a Si vacancy near the interface of SiO2 on 4H-SiC(11-20), 3.8 Å into the 4H-SiC from interface 1, at a site bonded to 4 C
functional: DFT (r2SCAN)
remark: one site in one model; the same calculation in HSE06 missed its lab check
Hubbard U of the defect level, U_eff, with q = -2 as the middle charge state: 0.50 eV
Hubbard U of the defect level, U_eff, with q = -3 as the middle charge state: 0.51 eV

N on O's site near the interface of amorphous HfO2 on amorphous InGaZn4O7, 0.7 Å into the amorphous HfO2 from interface 2, at a site bonded to 3 Hf
functional: hybrid DFT (HSE06)
remark: one site in one model; includes a wider rearrangement of the stack; not converged with the cell's size; this method missed its lab check
Hubbard U of the defect level, U_eff, with q = +1 as the middle charge state: 0.45 eV

vacant Al site close to the coherent, pseudomorphic Al<sub>0.5</sub>Ga<sub>0.5</sub>N/GaN(0001) interface, 3.5 Å into the Al0.5Ga0.5N from interface 2, the N face, (000-1), of GaN against Al0.5Ga0.5N, at a site bonded to 4 N
functional: HISS
remark: one site in one model; the same calculation in HSE06 missed its lab check
Hubbard U of the defect level, U_eff, with q = -1 as the middle charge state: 0.64 eV
Hubbard U of the defect level, U_eff, with q = -2 as the middle charge state: 0.34 eV

N vacancy near the interface of Si<sub>3</sub>N<sub>4</sub> on polar Al<sub>0.25</sub>Ga<sub>0.75</sub>N surfaces, 5.5 Å into the amorphous Si3N4 from interface 1, the metal face, (0001), of Al0.25Ga0.75N against Si3N4, at a site bonded to 3 Si
functional: HISS
remark: one site in one model; the defect moves or rebonds away from this site; the same calculation in HSE06 missed its lab check
Hubbard U of the defect level, U_eff, with q = 0 as the middle charge state: -1.45 eV